Calculated properties

Task: estimate the DFT (PBEsol) result for the V$_\text{Al}$–O$_\text{i}$ center in YAl$_2$ (Fd$\bar{3}$m, No. 227) (remark: not checked against measurements).
Answer: defect formation energy relative to the lowest-energy O site at the Al-rich limit where a native defect becomes spontaneous 2.00 eV, defect formation energy relative to the lowest-energy O site at the Y-rich limit where a native defect becomes spontaneous 0.80 eV and E$_f$ − E$_f$,min for O sites at mid-range chemical potentials 1.40 eV